{"compound": "atomic H adsorbed on Ir(111) precovered with 1.9 acac per nm²", "system": "1.61 nm² cell, acac: acetylacetonate", "method": "rev-vdW-DF2", "remark": "this method missed its lab check on clean surfaces", "formation energy (against H2(g)) [eV]": -0.48}